First-principles data

Task: estimate the r2SCAN meta-GGA result for Ta₅Mn₄Fe in P4/mmm.
Answer: density of states within about 0.2 eV of the Fermi level 0.354 states/eV per atom, spin polarisation near the Fermi level 47.40 %, shear modulus (Hill average) 117.2 GPa, Young's modulus (Hill average) 303.3 GPa, elastic constant C11 467.3 GPa and elastic constant C12 134.0 GPa

Q: What does HSE06 hybrid DFT give for the Cr_Ni defect in B2 NiAl (Cr doping level: 25%) (remark: doubtful: the average over energy may be far from the value at the Fermi level itself, and can even change the other way)?
A: The density of states within about 0.4 eV of the Fermi level is 0.202 states/eV per atom.

Task: estimate the r²SCAN+SOC result for the (001) surface of La5RuTe4 in I4/m (9.6 Å film).
Answer: work function 3.24 eV

Task: estimate the DFT (PBEsol) result for Ti₄Al in Imma.
Answer: volume 16.1 Å³ per atom

Task: estimate the r²SCAN+rVV10 result for a neutral Sn vacancy (site 2 of 3) in Sr2PdNi3Sn4 in P-4m2 (30-atom cell, from the pure elements) (remark: doubtful: it includes the strain energy of another functional's geometry).
Answer: formation energy 2.41 eV

Q: What does revTPSS give for the Sn_Tl defect in AuTlS₂ in P4/mbm (substitution level 1/8) (remark: doubtful: it includes the strain energy of another functional's geometry)?
A: The substitution energy is 0.53 eV.

Q: What does r²SCAN+SOC give for the Mo_Nb defect in Nb₃S₄ in P6₃/m (substitution level 1/12) (remark: doubtful: it includes the strain energy of another functional's geometry)?
A: The substitution energy is 0.95 eV.

Q: What does DFT (PBEsol) give for a freestanding sheet of Sc₂PTe₂?
A: The density of states within about 0.4 eV of the Fermi level is 0.509 states/eV per atom.

Task: estimate the HSE06 hybrid DFT result for the S_O defect (6-fold site) in La₂CuO₄ in Cmce (substitution level 1/16) (remark: doubtful: it includes the strain energy of another functional's geometry).
Answer: substitution energy 3.06 eV

Task: estimate the HISS result for the (100) facet of Cs₃AgF₄ in Immm (thickness t = 4.0 Å).
Answer: electron affinity 0.60 eV

Q: What does HSEsol give for the P_Te defect in Hf₆NiTe₂ in P31m (substitution level 1/6)?
A: The density of states within about 0.4 eV of the Fermi level is 0.448 states/eV per atom.

Task: estimate the HSE06 hybrid DFT result for the (100) facet of GdTe₂ in P4/nmm (thickness t = 4.4 Å).
Answer: largest spin moment on one atom 7.075 μB

Task: estimate the DFT (PBEsol) result for ordered Tl₂S₀.₅Se₀.₅ in P1̄.
Answer: lattice constant a 4.306 Å, density 8.554 g/cm³, mean distance to the nearest neighbour 2.918 Å and mean distance from Se to its 6 nearest neighbours 2.998 Å

Task: estimate the HSE06 hybrid DFT result for a neutral Ga-on-B antisite in Ga2BN3 in Imm2 (30-atom cell).
Answer: computed widest gap near the Fermi level 4.071 eV and computed gap between filled and empty levels 4.071 eV

Q: What does DFT (PBEsol) give for the (110) facet of ordered Mg₀.₅Zn₀.₅Sc in P4/mmm (thickness t = 7.0 Å)?
A: The density of states within about 0.2 eV of the Fermi level is 1.179 states/eV per atom.

Q: What does MS-PBEl give for the (101) facet of tetragonal VIr (thickness t = 4.4 Å) (remark: doubtful: it includes the strain energy of another functional's geometry)?
A: The surface energy is 2.54 J/m².

Task: estimate the OFR2 result for sanguite (KCuCl₃) in P2₁/c (remark: not the ground state; doubtful: it includes the strain energy of another functional's geometry).
Answer: formation energy -1.24 eV per atom
Experiment gives it a formation enthalpy of -667 kJ/mol (single crystal, 298.15 K).

Q: What does TM give for Zr substituting for Co in hcp Co in P63/mmc (1 in 36) (remark: doubtful)?
A: The net spin moment of the cell is 55.07 μB.

Q: What does HSE12s give for the (11-20) surface of SrGaSi in P-6m2 (22.9 Å film)?
A: The computed band gap is 0.00 eV.

Q: What does SG4 give for the (112̄0) facet of K₂MgCoH₆ in P3̄m1 (thickness t = 11.5 Å) (remark: doubtful: it includes the strain energy of another functional's geometry)?
A: The surface energy is 0.25 J/m².

Q: What does DFT-LDA give for a (010) film of W5Ag (about 14 Å thick ({100} on the underlying cubic axes), with Ta for the outermost W)?
A: The density of states within about 0.2 eV of the Fermi level is 1.126 states/eV per atom.

Task: estimate the HSE06 hybrid DFT result for the Zr_Ta defect in Ta₂Nb₄Si₅ in C2/c (substitution level 1/8).
Answer: density of states within about 0.4 eV of the Fermi level 0.389 states/eV per atom

Q: What does RS-DDH give for P substituting for N (site 2 of 5) in AlN in R3m (1 in 35)?
A: The computed widest gap near the Fermi level is 4.939 eV and the computed gap between filled and empty levels is 4.939 eV.
Experiment gives undoped AlN (P63mc) a band gap of 6.02 eV (298 K, direct).

Q: What does SevenNet-l3i5 (machine-learned potential) give for Ta4Mo3 in R-3m?
A: The shear modulus (Hill average) is 48.82 GPa, the Young's modulus (Hill average) is 136.5 GPa, the elastic constant C11 is 300.1 GPa, the elastic constant C12 is 202.4 GPa, the elastic constant C13 is 185.1 GPa and the elastic constant C33 is 275.2 GPa.